Calculated properties

[DFT-r2SCAN] Ru5Ga6 intermetallic [Immm]: average Bader volume of Ru = 16.9 Å3, average Bader volume of Ga = 12.3 Å3
[DFT-r2SCAN] yttrium zirconium nitride YZr4N4 [I4/m]: width of the photon-energy range with hyperbolic dispersion = 0.00 eV, mean ε2 over 800–2500 nm (interband only, no Drude term) = 39